| compound | symmetry | case | functional | remark | result |
|---|---|---|---|---|---|
| gaseous InCl2(OSiMe3) | - | name: dichloro(trimethylsiloxo)indium | G0W0@ωB97X-D3(BJ)//ωB97X-D3(BJ) | not checked against measurements | ionization energy of occupied level 14, counted from the highest, degenerate levels grouped 24.4 eV; ionization energy of occupied level 15, counted from the highest, degenerate levels grouped 25.9 eV; ionization energy of occupied level 16, counted from the highest, degenerate levels grouped 26.2 eV; ionization energy of occupied level 17, counted from the highest, degenerate levels grouped 26.4 eV; ionization energy of occupied level 18, counted from the highest, degenerate levels grouped 29.8 eV |
| amorphous InGaZnO_x (In/Ga/Zn molar ratio 3/2/1) | - | O atom (bonded to 3 In and 1 Zn at 2.01 to 2.26 Å), quenched sample no. 6, free of defects | DFT (r2SCAN) | such values missed their lab check; a learned potential made the glass | ¹⁷O quadrupole coupling C_Q (eQV_zz/h) 2.66 MHz; EFG tensor asymmetry 0.57 |
| gas-phase ligand exchange between B(CH<sub>3</sub>)<sub>3</sub> and GeH<sub>4</sub> to form BH(CH<sub>3</sub>)<sub>2</sub> and GeH<sub>3</sub>CH<sub>3</sub> | - | - | PBE0-D3(BJ)//ωB97X-D3(BJ) | not checked against measurements | activation enthalpy ΔH‡ at 298 K for the singlet pathway from isolated reactants 125.2 kJ/mol |
| reaction Zr(CH3O)(MeCp)2(CH3)* → Zr(MeCp)2(CH3)* + CH3O* on Al-terminated D023-ZrAl3(110) | - | - | harmonic transition-state theory on RPBE//rev-vdW-DF2 | the barrier may be too low, as DFT didn't follow the whole path; the reactant is unbound in this method, so this means little | log10 of the rate constant of the forward reaction in s⁻¹ at 200 °C 4.9; log10 of the rate constant of the forward reaction in s⁻¹ at 300 °C 6.2; log10 of the rate constant of the forward reaction in s⁻¹ at 400 °C 7.2 |
| TiN(111) with a complete O monolayer at the would-be N positions and 1/3 ML of H bound to O | - | surface O atom (bonded to 3 Ti, and to Hf of the adsorbate; 0.2 Å above the adsorbate-free surface's top heavy atom) beside reacted Hf(NEtMe)4 (turned into C12H35HfN4 (with H3 from the slab, on O)), adsorbate coverage of 0.62 per nm² | RPBE ΔSCF on r2SCAN+rVV10 geometries | its lab check passed, but had no case like this; an idealized termination; other products may be lower; the hole is probably overscreened in this small cell | O 1s BE (vs. E<sub>F</sub>, one-point calibration to experiment) 531.18 eV |
| polar o-HfO<sub>2</sub> co-doped on the cation sublattice with Sr (3.12%) and Nb (6.25%) | - | no applied stress, one quasirandom Hf<sub>29</sub>Nb<sub>2</sub>SrO<sub>64</sub> supercell, single-domain homogeneous reversal, Pbcm-mediated, O crossing from one side of the cation planes to the other | DFT (r2SCAN) | the same calculation in r2SCAN+rVV10 missed its lab check; real films switch at far lower fields | intrinsic E<sub>c</sub> from the steepest slope of the path (forward) 18.4 MV/cm; intrinsic coercive field from the maximum slope of the switching path, backward 19.7 MV/cm |
| InAl<sub>3</sub>P<sub>4</sub> | P-43m, cubic | Sb<sub>In</sub> center, ordered phase of the alloy | hybrid DFT (HSE06) | a charge may not be stable | lowest stable charge state -1 e |
| amorphous In-Ga-Zn oxide (In:Ga:Zn = 2:1:2) | - | O atom (bonded to 1 In, 1 Ga and 1 Zn; 2.73 Å from the defect) at an O vacancy (charge 0; the missing O was bonded to 1 In, 1 Ga and 1 Zn; nearest metals Ga at 1.7 Å, Zn at 1.8 Å, Zn at 2.6 Å, In at 2.9 Å and Ga at 3.7 Å) | HSE06 on r2SCAN geometries | such values missed their lab check; a learned potential made the glass | ¹⁷O quadrupole coupling C_Q (eQV_zz/h) 5.70 MHz |
| transition state in the aqueous cleavage of the Ti-N bond of Ti(NH2)3-NHTi(NH2)3 (a cluster model of a nitrogen-rich nitride of Ti) by OH⁻ | - | 3 further explicit waters, etchant at 1 mol/L, hydrolysis; at this point: Ti-N breaks | ωB97M-V/SMD//B3LYP-D4 | - | Ti-N Wiberg bond order (bond to the leaving group) 0.07 |
| Ga-site vacancy close to the Al<sub>2</sub>O<sub>3</sub>/In<sub>0.5</sub>Ga<sub>0.5</sub>As(110) interface | - | IF 1, upper (110) In<sub>0.5</sub>Ga<sub>0.5</sub>As face against Al<sub>2</sub>O<sub>3</sub>, depth 5.0 Å in In<sub>0.5</sub>Ga<sub>0.5</sub>As, NN: 4 As | HISS | one site in one model; a metastable level in HSE06; the defect moves or rebonds away from this site; not converged with the cell's size; the same calculation in HSE06 missed its lab check | (+1/0) charge transition level above the VBM of In<sub>0.5</sub>Ga<sub>0.5</sub>As 0.81 eV; (0/-1) charge transition level above the VBM of In<sub>0.5</sub>Ga<sub>0.5</sub>As 0.66 eV |
| sphalerite (ZnS) | - | H<sub>i</sub>–Al<sub>Zn</sub> pair, charge 0, C3v symmetry, local vibrational mode: the 4th highest of 5, in a phonon gap | DFT (r2SCAN) | - | mode kinetic energy fraction on S at 2.31 Å from the defect Al atom (2nd highest value among 3 such neighbors) 0.05; KE(S)/KE(mode) for S at 2.31 Å from defect Al (3rd highest ratio of 3 such atoms) 0.05 |
| rock-salt GaN co-doped with 37.5 at.% Mg and 12.5 at.% W (cation basis) | - | stress-free, Ga<sub>24</sub>Mg<sub>18</sub>W<sub>6</sub>N<sub>48</sub> SQS supercell, one configuration | r2SCAN+rVV10 | - | average volume per cation 19.76 Å³ |
| H interstitial in amorphous In-Sn-Zn-O (In:Sn:Zn = 1:1:1) | - | mean over sites, E<sub>F</sub> = E<sub>c</sub>, versus ½H<sub>2</sub> | DD-PBE0 | a learned potential made the glass; not checked against measurements | E<sub>f</sub> (q = +1) -0.71 eV; E<sub>f</sub> (q = -1, hydride only at q = -1) 1.11 eV |
| amorphous InGaZnO<sub>4</sub> generated with a cooling rate of 270 K/ps | - | O atom (bonded to 1 In, 2 Ga and 1 Zn; 2.93 Å from the defect) at interstitial H (charge +1; as a hydroxyl; nearest metals Ga at 2.4 Å, Zn at 2.5 Å, Ga at 3.2 Å, Ga at 3.3 Å and In at 3.4 Å) | LAK on r2SCAN geometries | such values missed their lab check; a learned potential made the glass | ¹⁷O quadrupole coupling C_Q (eQV_zz/h) -1.62 MHz |
| amorphous InGaZnO_x (In/Ga/Zn molar ratio 2/1/3) | - | O atom (bonded to 1 In, 1 Ga and 1 Zn; 3.61 Å from the defect) at an O vacancy with two H 3.6 and 3.9 Å away (charge +2; as one H on metal and a hydroxyl; the missing O was bonded to 1 In and 3 Zn; the metals nearest to the vacant site are Zn at 1.7 Å, Zn at 2.2 Å, Zn at 2.2 Å, In at 2.5 Å and Zn at 3.0 Å) | HSE06 on r2SCAN geometries | such values missed their lab check; a learned potential made the glass | ¹⁷O quadrupole coupling C_Q (eQV_zz/h) 4.35 MHz |
| Si(110), with one H on each top Si atom, then modified (added HCl: 2.4 per nm²) | - | recoil ejection of SiHCl2 from the surface, kick along the outward normal to the group SiHCl2 as a whole, which has 1 Si-Si bond to the surface and whose Si lies 1.19 Å below the highest atom, 1.25 nm² cell at 0 K | r2SCAN molecular dynamics | this method missed its lab check on differences between elements' cohesive energies; the threshold for a recoil of one of its atoms alone could be quite different | minimum recoil energy for the Si to leave as SiHCl<sub>2</sub>(SiH<sub>2</sub>) 6.12 eV |
| one Au adatom on strained Cu(110) (ε<sub>xx</sub> = ε<sub>yy</sub> = +1.5%) | - | - | DFT (PBEsol) | not checked against measurements | minimum activation energy for surface diffusion by hopping 0.403 eV; second-lowest directional hopping barrier for surface diffusion 1.214 eV; exchange diffusion barrier with a surface atom 0.407 eV |
| an extra Mo atom in amorphous Sc2O3 | - | charge +4, Fermi level at mid-gap, mean over cells' lowest sites | DFT (r2SCAN) | not checked against measurements; a learned potential made the glass | solution energy referenced to bulk Mo -0.86 eV; solution energy relative to an isolated Mo atom -6.47 eV |
| ligand exchange between RuF5 and SiH3N(CH3)2 to give Ru(N(CH3)2)F4 and SiH3F in the gas phase | - | - | r2SCAN-D4//ωB97X-D3(BJ) | not checked against measurements | quartet-path enthalpy barrier at 298 K measured from the separated reactants -169.5 kJ/mol |
| the gas-phase dissociation As(NH2)(NHtBu)2⁺ → As(NH2)(NHtBu)⁺ + NHtBu | - | - | ωB97M-V//ωB97X-D3(BJ) | not checked against measurements | energy of dissociation at 0 K 1.29 eV |
| β-Si<sub>3</sub>N<sub>4</sub> | - | Ta<sub>i</sub> center, overall spin moment 0 μB when the defect charge is -1, 1 μB when it is -2, metastable arrangement when it is -1 | DFT (r2SCAN) | one charge is never the lowest (negative U); a lower electronic state was found; the same atoms are lower as another defect; such energies were too low in their lab check | vertical emission energy for radiative electron capture at charge state -1 1.17 eV; vertical absorption energy for exciting an electron from the defect at charge -2 to the conduction band 2.27 eV; photon energy of vertical emission on hole capture at charge -2, if radiative 2.71 eV; vertical photoionisation energy for hole release from charge state -1 3.82 eV |
| rutile GeO<sub>2</sub> | P4<sub>2</sub>/mnm, tetragonal | Ru<sub>Ge</sub> center, charge 0, spin 1, about D2h symmetry, nucleus: Ge with 6 O at 1.86 to 1.91 Å, 3.46 Å from the atom with the most spin, mean of 4 alike | hybrid DFT (HSE06) | the isotropic part lacks core polarization | ⁷³Ge principal hyperfine coupling constant of smallest magnitude -1.02 MHz; ⁷³Ge principal hyperfine coupling constant of intermediate magnitude -1.03 MHz; principal ⁷³Ge HFCC of greatest magnitude -1.51 MHz |
| H loss from SiH<sub>3</sub>N(C(CH<sub>3</sub>)(NCH(CH<sub>3</sub>)<sub>2</sub>))(CH(CH<sub>3</sub>)<sub>2</sub>)* to give SiH<sub>2</sub>N(C(CH<sub>3</sub>)(NCH(CH<sub>3</sub>)<sub>2</sub>))(CH(CH<sub>3</sub>)<sub>2</sub>)* + H* on CoSi(100) (Co/Si-terminated) | - | - | harmonic transition-state theory on r2SCAN+rVV10//rev-vdW-DF2 | the same calculation in rev-vdW-DF2 missed its lab check on barriers; a lower, chelated state may have been missed; it probably has a faster way to split; the slab's lower magnetic state isn't used | log10 of the rate constant of the forward reaction in s⁻¹ at 200 °C 7.7; log10 of the rate constant of the forward reaction in s⁻¹ at 300 °C 8.7; log10 of the rate constant of the forward reaction in s⁻¹ at 400 °C 9.4 |
| the aqueous cleavage of the Si-O bond of Si(OH)3-OH by HF2⁻ | - | 6 further explicit waters, etchant at 1 mol/L, associative path | r2SCAN-D4/SMD//B3LYP-D4 | this method missed its lab check; in ωB97M-V/SMD it lies below a neighboring minimum, so is no barrier from that side | Gibbs free energy of the second transition state (H transfer) relative to the separated reactants at 25 °C 27.5 kJ/mol |